Simulation summary

Calculations on the Mn(Ti) defect in β-Al2TiO5 (1 in 6) with HSE06 yield a calculated widest band gap in the vicinity of the Fermi level of 3.522 eV, a calculated E_LUMO − E_HOMO of 3.522 eV, a total spin magnetic moment of the cell of 3 μB and a largest local spin magnetic moment μ_spin of 2.670 μB. As measured, undoped CdSnO3 (ilmenite, R-3) has a band gap of 3.07 eV. With TASK, we obtain for the Hf(Cd) defect in rhombohedral CdSnO3 (1 in 8) a calculated widest band gap in the vicinity of the Fermi level of 2.471 eV and a calculated E_LUMO − E_HOMO of 0.000 eV. Calculations on the N(S) defect (site 5 of 6) in monoclinic NaP2SbS6 [P21, no. 4] (1 in 24) with HSE06 (remark: doubtful: a missing or small moment may come from starting with too little spin, or none) yield a calculated widest band gap in the vicinity of the Fermi level of 2.709 eV and a calculated E_LUMO − E_HOMO of 0.000 eV. With GW (G₀W₀@PBE), we obtain for rhombohedral Cd2InSbO6 [R3, no. 146] a calculated widest band gap in the vicinity of the Fermi level of 1.872 eV and a calculated E_LUMO − E_HOMO of 1.872 eV. Calculations on tetragonal YInAl2N4 [I-4, no. 82] with LDA yield a calculated widest band gap in the vicinity of the Fermi level of 1.775 eV and a calculated E_LUMO − E_HOMO of 1.775 eV. With HSE06+D3(BJ), we obtain for hexagonal Zr2Br3Cl3 [P-62m, no. 189] a calculated widest band gap in the vicinity of the Fermi level of 1.565 eV and a calculated E_LUMO − E_HOMO of 1.079 eV. As measured, undoped CdSiP2 (chalcopyrite, I-42d) has a band gap of 2.2 eV (0 K). Calculations on the Bi(Cd) defect in CdSiP2 chalcopyrite (1 in 10) with HSEsol (remark: doubtful: the moment doesn't fit the electron count, so bands are partly filled on this k-mesh) yield a calculated widest band gap in the vicinity of the Fermi level of 0.555 eV, a calculated E_LUMO − E_HOMO of 0.000 eV, a total spin magnetic moment of the cell of 0.750 μB and a largest local spin magnetic moment μ_spin of 0.152 μB. Calculations on the Ba(Rb) defect in tetragonal Cs4RbCuO2Se [P4/mmm, no. 123] (1 in 4) with r²SCANh yield a calculated widest band gap in the vicinity of the Fermi level of 1.241 eV, a total spin magnetic moment of the cell of 1 μB and a largest local spin magnetic moment μ_spin of 0.030 μB. With HSE06, we obtain for the neutral V(Au) defect in tetragonal Rb2CuAuCl6 [I4/mmm, no. 139] (40-atom cell) a calculated widest band gap in the vicinity of the Fermi level of 0.279 eV, a total spin magnetic moment of the cell of 1 μB and a largest local spin magnetic moment μ_spin of 0.593 μB. With HSE06, we obtain for the Bi(Sn) defect in rhombohedral SnGeSi3 [R-3m, no. 166] (1 in 6) a calculated widest band gap in the vicinity of the Fermi level of 0.359 eV and a calculated E_LUMO − E_HOMO of 0.000 eV. Calculations on H4CdCN2OCl2 [P-1] with revM06 yield a calculated widest band gap in the vicinity of the Fermi level of 6.826 eV and a calculated E_LUMO − E_HOMO of 6.826 eV. As measured, HgTe (zincblende, F-43m) has a band gap of 0.0 eV (298 K, zero-gap, direct). With HSE06, we obtain for cinnabar-type HgTe a calculated widest band gap in the vicinity of the Fermi level of 1.322 eV and a calculated E_LUMO − E_HOMO of 1.322 eV.